DFT results

## Cu(111) (clean surface), reaction [Cl]* + Ru(EtCp)2 → EtCp* + [Cl]Ru(EtCp) (Ru(EtCp)2 = bis(ethylcyclopentadienyl)ruthenium) at a full inhibitor layer of trichloro(propyl)silane (bound by Si(nPr)Cl3 → SiC3H7Cl2* + Cl*; 2.0 per nm²), less one molecule per cell,, 1.48 nm² periodic slab model
rev-vdW-DF2//r2SCAN+rVV10 results
remark: not checked against measurements
reaction energy (from the separated reactants to the separated products): 1.85 eV

## the reaction CHNH2* → CNH2* + H* on Si-terminated Mo3Si(110)
r2SCAN+rVV10//rev-vdW-DF2 results
remark: not checked against measurements
reaction energy (each species adsorbed separately): 0.61 eV

## dissociation of adsorbed cyclo[C(CH₂CH₃)CH₂CH₂CH₂CH] into cyclo[C(CH₂CH₃)CH₂CH₂CHCH]* and H* on Ru(101̄1)
r2SCAN+rVV10//rev-vdW-DF2 results
remark: not checked against measurements
reaction energy (each species adsorbed separately): -0.79 eV

## hydroxylated (101) surface of α-cristobalite SiO₂, 4.9 OH nm⁻², all single silanols, reaction La-O-H* + Hf(NMe2)4 → La-O-Hf(NMe2)3* + HNMe2 (next cycle's ligand exchange; following O-H* + LaCp3 → O-La(C5H5)2* + CpH and then O-La(C5H5)2* + H2O → O-La(C5H5)(OH)* + CpH and then O-La(C5H5)(OH)* + H2O → O-La(OH)2* + CpH; the grafted La is bonded to two O and two OH of the surface), 1.63 nm² simulation cell
ωB97M-V//r2SCAN+rVV10 results
remark: not checked against measurements
reaction energy (from the separated reactants to the separated products): -1.81 eV
reaction energy (from the separated reactants to the adsorbed products, before desorption): -3.06 eV
desorption energy of the gaseous product: 1.24 eV